Simulation summary

CrMo5Si2 (P-4m2, no. 115) by MACE-MPA-0 (machine-learned potential) => formation enthalpy -0.29 eV per atom
CoCu (R-3m, no. 166) by AM05 (remark: doubtful: it includes the strain energy of another functional's geometry) => formation enthalpy 0.15 eV per atom
HfPtS4 (P2/m, no. 10), two-dimensional structure, 1-layer by PBE+D3(BJ) => formation enthalpy -0.89 eV per atom
Na2NbO6Ta (R3, no. 146) by vdW-DF-cx (remark: doubtful: it includes the strain energy of another functional's geometry) => formation enthalpy -2.66 eV per atom
Ge3N8Si3 (P-6, no. 174) by r2SCAN => formation enthalpy -0.71 eV per atom
2H-tungsten ditelluride (P6_3/mmc, no. 194) by PET-OMAD-S (machine-learned potential) (remark: doubtful: it includes the strain energy of another functional's geometry) => formation enthalpy -0.05 eV per atom [experiment: WTe2 (Pmn21): formation enthalpy = -38 kJ/mol (single crystal, 298.15 K, fluorine combustion calorimetry)]
AlAsGa2P2 (Cm, no. 8) by PBEsol => formation enthalpy -0.42 eV per atom
Al2AsP (R3m, no. 160) by LAK (remark: doubtful: it includes the strain energy of another functional's geometry) => formation enthalpy -0.66 eV per atom
K2PtS2 (Immm, no. 71) by PBE (remark: doubtful: it includes the strain energy of another functional's geometry) => formation enthalpy -0.91 eV per atom
ScGa2Al3N6 (C2/m) by RPBE (remark: doubtful: it includes the strain energy of another functional's geometry) => formation enthalpy -0.89 eV per atom
GeO4Sn (Immm, no. 71) by PBE => formation enthalpy -1.55 eV per atom
CKLaO6Si (Pmn2_1, no. 31) by PBEsol => formation enthalpy -2.42 eV per atom
AlGaInO6Sc (R3, no. 146) by SevenNet-l3i5 (machine-learned potential) => formation enthalpy -2.42 eV per atom
AsLaLuO8Ta (Cm, no. 8) by MACE-MPA-0 (machine-learned potential) => formation enthalpy -2.86 eV per atom
GePt2Si (Pmn2_1, no. 31) by PBE => formation enthalpy -0.56 eV per atom
Hf2SSe3 (C2/m, no. 12), two-dimensional structure, 1-layer by PET-OMat-S+D3(BJ) (machine-learned potential) => formation enthalpy -1.33 eV per atom